First-principles data

rock-salt LaN (space group Fm-3m) / DFT-HSE06 / computed electronic band gap 0.78 eV
Tl16AlGa (space group C2/m) / SOGGA / DOS near EF (about ±0.4 eV) 0.440 states/eV per atom
CdAs2 (space group I4122), Ag substituting for As, 1 in 16 / DFT-PBEsol / ΔE_sub 1.63 eV
kurgantaite SrCaH2B5O10Cl, Si_B (site 5 of 5), 1 out of 10 / r2SCAN+D4 (remark: doubtful: it includes the strain energy of another functional's geometry) / ΔE_sub 2.85 eV
Ba2IrNiZn6 (space group R-3m), (10-10) surface, 7.6 Å film / DFT-HSE06 / DOS near EF (about ±0.2 eV) 0.359 states/eV per atom
FeAl (space group Pm-3m), Ru substituting for Fe, 1 in 16 / DFT-r2SCAN (remark: doubtful) / DOS near EF (about ±0.4 eV) 0.718 states/eV per atom / spin polarization P close to the Fermi level -63.29 % / total magnetization of the cell 17.73 μ_B / maximum atom-resolved spin moment 2.181 μ_B
WIrRh (space group P21/m), (010) surface, 6.5 Å film / DFT-r2SCAN / mean NN distance 2.614 angstrom / vertical distance between the film's topmost and bottommost nuclei 4.268 angstrom / smallest interatomic separation 2.590 angstrom
Zr5P2S4 (space group R-3m) / HSE06+D3(BJ) / DOS near EF (about ±0.4 eV) 0.273 states/eV per atom
MnIrCoPb (space group Imm2, #44) / DFT-PBEsol / DOS near EF (about ±0.4 eV) 0.402 states/eV per atom / spin polarization P close to the Fermi level 39.10 % / Voigt–Reuss–Hill shear modulus 48.39 GPa / VRH Young's modulus 133.6 GPa / maximum atom-resolved spin moment 3.516 μ_B / isotropic Poisson ratio (VRH) 0.380
CuAl2O4 (space group I4_1/amd, #141), Mn_Cu, 1 out of 4 / rev-vdW-DF2 (remark: doubtful: it includes the strain energy of another functional's geometry) / ΔE_sub -2.25 eV
Al2B5N7 (space group R3m, #160), C_N (site 4 of 7), with 3.57% carbon / rSCAN (remark: doubtful) / total magnetization of the cell 0.000 μ_B / maximum atom-resolved spin moment 0.000 μ_B
TaNb2WCo8 (space group P3m1), Hf substituting for Nb (next to 12 Co, 1 Nb and 3 W), 1 in 6 / DFT-PBEsol / DOS near EF (about ±0.4 eV) 1.471 states/eV per atom
P (space group P-3m1, #164), free-standing 2D crystal, N = 3 layers / HSE06+D3(BJ) / valence band maximum below the vacuum level 5.74 eV
KNiIrCl6 (space group P312), neutral K interstitial, 27-atom cell, from the pure elements / DFT-r2SCAN / defect formation energy -1.14 eV
LiZrPtGa (space group F-43m, #216), (110) facet, thickness t = 11.1 Å / BEEF-vdW (remark: doubtful: it includes the strain energy of another functional's geometry) / surface energy 1.65 J m⁻²
NbWRuCo5 (space group Pmm2), neutral W vacancy, 32-atom cell / DFT-HSE06 / DOS near EF (about ±0.4 eV) 0.463 states/eV per atom
V13Pd3 (space group Amm2, #38), neutral Va_V (site 3 of 7), palladium-rich, 32 atoms/cell / r2SCAN+SOC (remark: doubtful: it includes the strain energy of another functional's geometry) / defect formation energy 2.84 eV
TaVCo10Cu4 (space group Cmmm, #65) / PET-OMat-S (machine-learned potential) / Voigt–Reuss–Hill shear modulus 77.37 GPa / VRH Young's modulus 202.2 GPa / frequency of the highest optical mode at Γ in the computed cell 264.4 1/cm / ΔE_mix vs. I4/mmm VCo5Cu2 and I4/mmm TaCo5Cu2 6.560 meV/atom / isotropic Poisson ratio (VRH) 0.307 / aggregate compressional wave velocity VP 5.349 km s⁻¹
V2RhGa (space group I4/mmm, #139), (100) facet, thickness t = 4.1 Å / HSEsol (remark: doubtful: it includes the strain energy of another functional's geometry) / surface energy 2.45 J m⁻²
Ba2TiSnO6 (space group Amm2, #38), neutral Cu_i, 30-atom cell, μi = μi(pure element) / DFT-PBEsol / defect formation energy 4.58 eV
TaIrSi (space group Pnma, #62), Sc_Ta, 1 out of 8 / r2SCAN+rVV10 / ΔE_sub -0.88 eV
BaAu2Sn (space group P63/mmc) / DFT-HSE06 / DOS near EF (about ±0.4 eV) 0.385 states/eV per atom
Pd8AuIn2 (space group Immm, #71), (001) facet, thickness t = 18.0 Å / HISS / computed electronic band gap 0.00 eV
WPO5 (space group C2/c), N substituting for O (site 3 of 3), 1 in 20 / DFT-HSE06 / ΔE_sub 2.20 eV
Ag2CrGaF8 (space group Cmmm), neutral Ag vacancy, 24-atom cell / SCAN+rVV10 / total magnetization of the cell 5 μ_B / maximum atom-resolved spin moment 2.734 μ_B
NiAl5 (space group P-3m1), (10-10) surface, 7.3 Å film / MACE-MPA-0 (machine-learned potential) / surface energy 1.01 J m⁻²
AsP3, sheet / DFT-HSE06 / computed max. energy gap near EF 2.609 eV / computed E_gap (HOMO-LUMO) 2.609 eV
Sr6TeS4Se (space group C2/m, #12) / DFT-PBEsol / atomic volume 28.7 Å³/atom
ScNiCu (space group Cmcm, #63), (100) facet, thickness t = 7.9 Å / DFT-HSE06 (remark: doubtful: it includes the strain energy of another functional's geometry) / surface energy 1.58 J m⁻²
IrRhIn2 (space group Fm-3m, #225), (110) facet, thickness t = 9.1 Å / r2SCAN+SOC / computed electronic band gap 0.00 eV
ZrMnGe (space group Pnma), (010) surface, 5.6 Å film / DFT-r2SCAN / WF 4.13 eV
AuInBi (space group C2/m, #12), Sn_Bi, 1 out of 8 / PET-OMAD-S (machine-learned potential) / ΔE_sub -0.05 eV